ωB97M-V//ωB97X-D3(BJ) run on protonolysis reaction GeCl(NH2)3(g) + NH3(g) → Ge(NH2)4(g) + HCl(g) finished: reaction enthalpy at 298 K = 62.5 kJ/mol, Gibbs energy of reaction at 100 °C and 1 bar = 71.1 kJ/mol, Gibbs energy of reaction at 200 °C and 1 bar = 72.7 kJ/mol, Gibbs energy of reaction at 300 °C and 1 bar = 73.9 kJ/mol, Gibbs energy of reaction at 400 °C and 1 bar = 74.9 kJ/mol